At the DFT-PBEsol level, HfSi2N4 (space group P21/m) shows an average of the 4 shortest interatomic distances from the Hf site of 2.033 Å.
According to DFT-PBEsol, HfSi₂Ge₃ (space group No. 8) has an average of the 4 shortest interatomic distances from the Hf site of 2.722 Å.
According to DFT-PBE, HfSiO4 (space group C2) has an average of the 4 shortest interatomic distances from the Hf site of 1.939 Å.
According to DFT-PBEsol, HfGe₂Si₃N₈ (space group No. 5) has an average of the 4 shortest interatomic distances from the Hf site of 2.004 Å.
At the DFT-PBEsol level, Hf3Si3N8 (space group Pm) shows an average of the 4 shortest interatomic distances from the Hf site of 2.025 Å.
According to DFT (LDA), GeHf₅N₈ (space group No. 6) has an average of the 4 shortest interatomic distances from the Hf site of 2.046 Å.
At the DFT-r2SCAN level, Ge₃Hf₃N₈ (space group No. 6) shows an average of the 4 shortest interatomic distances from the Hf site of 2.014 Å.
At the DFT-PBEsol level, Hf3GeSi2N8 (space group Pm) shows an average of the 4 shortest interatomic distances from the Hf site of 2.011 Å.
At the DFT-PBEsol level, HfSi₅N₈ (space group No. 6) shows an average of the 4 shortest interatomic distances from the Hf site of 1.971 Å.
At the DFT-PBE level, SnHfSiO₆ (space group No. 3) shows an average of the 4 shortest interatomic distances from the Hf site of 1.940 Å.
At the DFT-PBE level, HfSiN₂O (space group No. 8) shows an average of the 4 shortest interatomic distances from the Hf site of 2.062 Å.